{"compound": "FeMn3Se4F4", "space_group": "No. 156", "method": "rev-vdW-DF2", "remark": "doubtful: the cell and its end members may not have kept one structure", "energy of mixing from MnSeF and FeSeF in the P3m1 structure [meV/atom]": 10.34}